DFT-HSE06 predicts that a silicon vacancy close to the interface between a SiO2 overlayer and 4H-SiC(1-100) (1.0 Å into the 4H-SiC from interface 1, at a site bonded to 3 C + 1 O) (remark: one site in one model; the defect moves or rebonds away from this site; includes a wider rearrangement of the stack; not converged with the cell's size; this method missed its lab check) has a thermodynamic charge-state transition energy (+3/+2) measured from the valence band top of 4H-SiC of 0.03 eV, a +3/+2 ionization level below the CBM of 4H-SiC of 3.10 eV, an ε(+3/+2) − E_VBM, a-SiO2 of 2.18 eV and a (+3/+2) charge transition level below the CBM of amorphous SiO2 of 5.29 eV.